First-principles data

crystal & system & theory & remark & result \\
\hline
the gas-phase reaction Y(SiMe3)3 → Y(SiMe3)2 + SiMe3 & - & a collision-limit estimate on PBE0-D3(BJ) & not checked against measurements & maximum possible log10 k∞ at 200 °C, k∞ in s⁻¹ -3.7; maximum possible log10 k∞ at 300 °C, k∞ in s⁻¹ 0.4; maximum possible log10 k∞ at 400 °C, k∞ in s⁻¹ 3.3 \\
gas-phase reaction CuCp(thf) → CuCp + THF & thf: tetrahydrofuran & a collision-limit estimate on r²SCAN-D4//PBE0-D3(BJ) & not checked against measurements & maximum possible log10 k∞ at 200 °C, k∞ in s⁻¹ 3.7; maximum possible log10 k∞ at 300 °C, k∞ in s⁻¹ 6.2; maximum possible log10 k∞ at 400 °C, k∞ in s⁻¹ 8.0 \\
the gas-phase reaction SiMe3(NCO) → SiMe3 + NCO & - & a collision-limit estimate on r²SCAN-D4//PBE0-D3(BJ) & not checked against measurements & maximum possible log10 k∞ at 200 °C, k∞ in s⁻¹ -36.7; maximum possible log10 k∞ at 300 °C, k∞ in s⁻¹ -27.1; maximum possible log10 k∞ at 400 °C, k∞ in s⁻¹ -20.3 \\
gas-phase reaction SiH3Br → SiH2Br + H & - & a collision-limit estimate on CCSD(T)//PBE0-D3(BJ) & not checked against measurements & maximum possible log10 k∞ at 200 °C, k∞ in s⁻¹ -24.9; maximum possible log10 k∞ at 300 °C, k∞ in s⁻¹ -17.5; maximum possible log10 k∞ at 400 °C, k∞ in s⁻¹ -12.3 \\
gas-phase reaction MgCpMe → MgCp + Me & - & a collision-limit estimate on ωB97M-V//PBE0-D3(BJ) & not checked against measurements & maximum possible log10 k∞ at 200 °C, k∞ in s⁻¹ -13.6; maximum possible log10 k∞ at 300 °C, k∞ in s⁻¹ -8.1; maximum possible log10 k∞ at 400 °C, k∞ in s⁻¹ -4.3 \\
gas-phase reaction PEt → P + Et & - & a collision-limit estimate on CCSD(T)//PBE0-D3(BJ) & not checked against measurements & maximum possible log10 k∞ at 200 °C, k∞ in s⁻¹ -10.1; maximum possible log10 k∞ at 300 °C, k∞ in s⁻¹ -5.4; maximum possible log10 k∞ at 400 °C, k∞ in s⁻¹ -2.1 \\
gas-phase reaction Cd(NMe2) → Cd + NMe2 & - & a collision-limit estimate on ωB97M(2)//PBE0-D3(BJ) & not checked against measurements; at the collision or kT/h limit & maximum possible log10 k∞ at 200 °C, k∞ in s⁻¹ 13.0; maximum possible log10 k∞ at 300 °C, k∞ in s⁻¹ 13.1 \\
the gas-phase reaction TiCl2(OiPr)2 → TiCl(OiPr)2 + Cl & - & a collision-limit estimate on ωB97M(2)//PBE0-D3(BJ) & not checked against measurements & maximum possible log10 k∞ at 200 °C, k∞ in s⁻¹ -27.8; maximum possible log10 k∞ at 300 °C, k∞ in s⁻¹ -19.9; maximum possible log10 k∞ at 400 °C, k∞ in s⁻¹ -14.4 \\
gas-phase reaction Zn(iPr)Cl → ZnCl + iPr & - & a collision-limit estimate on CCSD(T)//PBE0-D3(BJ) & not checked against measurements & maximum possible log10 k∞ at 200 °C, k∞ in s⁻¹ -13.0; maximum possible log10 k∞ at 300 °C, k∞ in s⁻¹ -7.5; maximum possible log10 k∞ at 400 °C, k∞ in s⁻¹ -3.6 \\
gas-phase reaction HfCp(NEt2)3 → HfCp(NEt2)2 + NEt2 & - & a collision-limit estimate on PBE0-D3(BJ) & not checked against measurements & maximum possible log10 k∞ at 200 °C, k∞ in s⁻¹ -17.4; maximum possible log10 k∞ at 300 °C, k∞ in s⁻¹ -10.7; maximum possible log10 k∞ at 400 °C, k∞ in s⁻¹ -6.0 \\
the gas-phase reaction MgF2 → MgF + F & - & a collision-limit estimate on ωB97M-V//PBE0-D3(BJ) & not checked against measurements & maximum possible log10 k∞ at 200 °C, k∞ in s⁻¹ -47.0; maximum possible log10 k∞ at 300 °C, k∞ in s⁻¹ -35.9; maximum possible log10 k∞ at 400 °C, k∞ in s⁻¹ -28.1 \\
the gas-phase reaction Ta(NEt)(OMe)3 → Ta(NEt)(OMe)2 + OMe & - & a collision-limit estimate on PBE0-D3(BJ) & not checked against measurements & maximum possible log10 k∞ at 200 °C, k∞ in s⁻¹ -30.2; maximum possible log10 k∞ at 300 °C, k∞ in s⁻¹ -21.5; maximum possible log10 k∞ at 400 °C, k∞ in s⁻¹ -15.4 \\